Compound & Symmetry & Functional & Shear modulus μ [GPa] & E-modulus [GPa] & Poisson ratio & D$_{calc}$ [g/cc] & Bulk modulus under hydrostatic loading [GPa] & Universal anisotropy index A^U \\
\hline
Ca2MoO6Ti & P-1 & r2SCAN+U & 96.3 & 246 & 0.28 & 4.58 & 185 & 0.23 \\